{"formula": "Ca4SeO3", "sg": "Pm-3m", "xc": "DFT-PBEsol", "formation energy from the elements [eV atom⁻¹]": -2.4}
{"formula": "Hf₂CN", "sg": "P6̄m2, No. 187", "xc": "DFT (r2SCAN)", "formation energy from the elements [eV atom⁻¹]": -1.4}